Calculated properties

an individual Mo adatom on Cu(100) at +1.5% (tensile) in-plane biaxial strain was studied in DFT-PBEsol (remark: not checked against measurements), where its hopping diffusion barrier in the easiest direction equals 0.613 eV and its barrier for exchange with a surface atom equals 0.564 eV.

a single Mo adatom on one layer of pseudomorphic Pt on W(110) was studied in r²SCAN+rVV10 (remark: not checked against measurements; functionals disagree on its spin; the added element's arrangement is assumed), where its hopping diffusion barrier in the easiest direction equals 0.495 eV.

a single Co adatom on Ta(110) with In in a quarter of its top layer was studied in DFT-PBEsol (remark: not checked against measurements; functionals disagree on its spin; the added element's arrangement is assumed), where its hopping diffusion barrier in the easiest direction equals 1.445 eV and its barrier for exchange with a surface atom equals 0.775 eV.

Within RPBE, a single aluminum atom on the (0001) face of ruthenium (remark: the same calculation in r2SCAN+rVV10 missed its lab check on barriers) is found to have a hopping diffusion barrier in the easiest direction of 0.170 eV.

Within RPBE, a single Rh adatom on two layers of pseudomorphic Rh on Ir(111) (remark: not checked against measurements; functionals disagree on its spin; the added element's arrangement is assumed) is found to have a hopping diffusion barrier in the easiest direction of 0.209 eV.

a single chromium atom on the (0001) face of cobalt was studied in r²SCAN+rVV10 (remark: this method missed its lab check on barriers; the saddle is unconfirmed; functionals disagree on its spin), where its hopping diffusion barrier in the easiest direction equals 0.068 eV.

a single Si adatom on bare AlN(10-10) was studied in DFT-PBEsol (remark: the same calculation in r2SCAN+rVV10 missed its lab check on barriers), where its hopping diffusion barrier in the easiest direction equals 0.221 eV and its hopping diffusion barrier in the second easiest direction equals 2.014 eV.

Within RPBE, a single Ta adatom on Mo(110) (remark: the same calculation in r2SCAN+rVV10 missed its lab check on barriers) is found to have a hopping diffusion barrier in the easiest direction of 0.512 eV.

one Rh adatom on Rh(111) with substitutional Co at x = 0.25 in the first atomic layer was studied in DFT-PBEsol (remark: not checked against measurements; the program warned about an electronic state; the added element's arrangement is assumed), where its hopping diffusion barrier in the easiest direction equals 0.460 eV.

Within r²SCAN+rVV10, a single Al adatom on Si(100)-(2×1):Cl (1 Cl per Si dimer atom) (remark: this method missed its lab check on barriers; a lower site between the capping atoms may have been missed; may depend on the cell and k-mesh) is found to have a hopping diffusion barrier in the easiest direction of 0.370 eV.

Within DFT-PBEsol, a single molybdenum atom on the (100) face of platinum (remark: the same calculation in r2SCAN+rVV10 missed its lab check on barriers; the adatom is metastable, as it's lower once it enters or rearranges the surface) is found to have a hopping diffusion barrier in the easiest direction of 1.830 eV and a barrier for exchange with a surface atom of 0.098 eV.

one Al adatom on Al(111) with substitutional Ge at x = 0.25 in the first atomic layer was studied in DFT-PBEsol (remark: not checked against measurements; the added element's arrangement is assumed), where its hopping diffusion barrier in the easiest direction equals 0.091 eV and its barrier for exchange with a surface atom equals 0.262 eV.